Calculated properties

cubic TaMnFeSn (space group F-43m) by r2SCAN -> m$_h$* (harmonic average over directions) 0.521 m_0
TaNbCSe2 (space group P3m1), sheet, 1 layer by r2SCAN+D3(BJ) -> formation enthalpy -0.87 eV/atom
hexagonal LaNi$_2$Al$_3$ (space group P6/mmm), V$_{\mathrm{La}}^{0}$, supercell size: 36 atoms by r2SCAN -> D(E) averaged from about 0.4 eV below to about 0.4 eV above E$_F$ 0.647 states/eV per atom
CaCu6Sb4 (space group P3), neutral Sb interstitial, 33-atom cell by r2SCAN+SOC -> D(E) averaged from about 0.4 eV below to about 0.4 eV above E$_F$ 0.360 states/eV per atom
trigonal TiTaSi (space group P31m), As$_{\mathrm{Si}}$ (6-fold site), sublattice concentration 1/9 by optB86b-vdW (remark: doubtful: it includes the strain energy of another functional's geometry) -> ΔE$_{sub}$ 0.04 eV
monoclinic Ni$_5$Ge (space group C2/m) by PET-OMat-S (machine-learned potential) -> frequency of the lowest Γ-point optical mode (negative values denote imaginary frequencies) 144.6 1/cm
In2GeS (space group I-42d), (110) surface, 8.5 Å film by r2SCAN -> IP 4.98 eV
CaVGe3 (space group P63/mmc) by HISS -> D(E) averaged from about 0.2 eV below to about 0.2 eV above E$_F$ 0.374 states/eV per atom
Ir$_5$CoAl$_4$, (110)-cut slab, thickness ≈ 8 Å, Cu substituted for the outermost Co by PBEsol -> work function φ 5.11 eV
monoclinic BaV$_2$O$_6$ (barium metavanadate) (space group P2$_1$/c), (010) surface, thickness t = 10.6 Å by LDA+U (remark: doubtful: it includes the strain energy of another functional's geometry) -> surface energy per unit area 0.81 J m-2
(110)-oriented tetragonal Ir$_4$Zn$_5$ surface (space group I4/mmm), thickness t = 16.9 Å by HSEsol -> calculated band gap 0.00 eV
rocksalt cadmium oxide, Bi$_{\mathrm{Cd}}$, sublattice concentration 1/16 by r2SCAN -> cell parameter a 4.747 Å, mean distance between the dopant and its 6 nearest neighbours 2.385 Å, change in average atomic volume 2.614 %